Calculated properties

formula & symmetry & method & volume [Å³/atom] \\
\hline
Ga5Al4SbAs8 & Imm2 & HSE06 & 23.6 \\
MoB4 & P63/mmc & r2SCAN+rVV10 & 8.2 \\
Zn23In2O26 & Amm2 & r2SCAN & 11.7 \\
Ag23Hg(AsO4)7(SO4) & C2 & HSE06 & 15.1 \\
CoNi & P4/nmm & r2SCAN & 10.6 \\
Pb8Cr7PoO32 & P1 & r2SCAN & 15.1 \\
Os2TiSi & Fm-3m & r2SCAN+rVV10 & 13.4 \\
Ca3MoO6 & R-3 & r2SCAN+U & 13.8 \\
Co2TaAl & Fm-3m & r2SCAN & 13.0 \\
CaV3O6 & P42/nmc & r2SCAN & 10.3 \\
ordered Hg0.5Cd0.25Zn0.25S & I-42m & r2SCAN & 24.1 \\
NaMg6AlGe3O13(OH)F & P-1 & r2SCAN & 11.0 \\